Calculated properties

| formula | space group | theory | colour CIELAB (L*) | colour CIELAB (a*) | colour CIELAB (b*) | colour CIELAB (C*) |
|---|---|---|---|---|---|---|
| CaPd2As2 | P4/nmm | r²SCAN | 80 | 0.00 | 31 | 31 |
| TmPdAl | Pnma | r²SCAN | 81 | -1 | 2 | 3 |
| Pd12Al3Sb | P4/mmm | r²SCAN | 83 | 1 | -2 | 2 |
| Pd3InO6 | Cmmm | r²SCAN | 69 | -2 | 3 | 3 |
| SrCa2 | P4/nmm | r²SCAN | 89 | -5 | 8 | 9 |
| Y4As2TeSe | P2/m | r²SCAN+rVV10 | 54 | -4 | -10 | 11 |
| Sc3Au4Si4 | Immm | r²SCAN | 77 | 0.00 | 2 | 2 |
| Pd15AuBi4 | P4/mmm | r²SCAN | 85 | 0.00 | 2 | 2 |
| NbAg4Zn5 | P4/mmm | r²SCAN | 83 | -5 | 2 | 5 |
| La2Ru3IrGe4 | P-4m2 | r²SCAN | 73 | -3 | 6 | 6 |
| LaNiZn | Pnma | r²SCAN | 80 | 0.00 | 1 | 1 |
| NaClF5 | Cmcm | r²SCAN | 65 | -4 | 20 | 21 |
| Ba2CaPt7B2 | R-3m | r²SCAN | 76 | 3 | 5 | 6 |
| MnNiPdAl | I-4m2 | r²SCAN | 75 | 1 | 5 | 5 |
| Pd2Au3 | Cmcm | r²SCAN | 81 | 0.00 | 5 | 5 |
| Zr10Ga6N | P-31m | r²SCAN | 75 | 2 | 4 | 5 |
| MnCu2Al3 | P4/mmm | r²SCAN | 82 | 0.00 | -1 | 1 |
| Sr2PtAl3 | P6_3/mmc | r²SCAN | 76 | -1 | -2 | 2 |
| Sc3ZnN | Pm-3m | r²SCAN | 76 | 0.00 | 1 | 1 |
| Pt4AuSe8 | F-43m | r²SCAN | 72 | -4 | -4 | 5 |
| Mg3PdGa3 | C2/m | r²SCAN | 86 | 1 | -2 | 2 |
| Sc2NiS | Cmcm | r²SCAN | 72 | 6 | 4 | 7 |
| CaNi6Al12 | R-3m | r²SCAN | 82 | -1 | 3 | 3 |
| LaRuIr2Ga4 | R-3m | r²SCAN | 73 | 2 | -3 | 3 |